Simulation summary

layered hexagonal (held flat) AlN with Zn on 8.33% of the cation sites and Zr on 8.33% of the cation sites, clamped to the wurtzite phase's (0001) plane at -3% biaxial strain, one quasi-random Al40Zn4Zr4N48 cell | r²SCAN+rVV10 (remark: not checked against measurements) | total energy difference with respect to the wurtzite-phase film 584.1 meV per formula unit